Zr5In2C3 (R-3m), (01-12) surface by r²SCAN -> surface energy 1.81 J/m2
chalcopyrite CdSiAs2 (I-42d, #122) by HSE -> computed least direct gap 1.43 eV, computed band gap with spin-orbit coupling 1.38 eV, density 5.03 g/cm³, energy above competing phases -42 meV/atom [experimental value: band gap = 1.55 eV (chalcopyrite), band gap = 1.6 eV (chalcopyrite, 298 K), density = 5.117 g/cm³ (chalcopyrite, X-ray)]
Ag2HgSiTe2Se2 (C2, #5) by r²SCANh -> computed band gap 1.30 eV
La3NiPd (C2/m) by r²SCAN+rVV10 -> formation energy -0.42 eV/atom